Simulation summary

Q: What does sX-LDA give for BaHBr₂ in No. 10?
A: The calculated widest band gap in the vicinity of the Fermi level is 5.234 eV and the calculated energy gap between occupied and unoccupied states is 5.234 eV.

Task: estimate the DSH result for Cu substituting for Mg in MgLa2GeO6 in R-3 (1 in 4) (remark: doubtful).
Answer: calculated widest band gap in the vicinity of the Fermi level 6.883 eV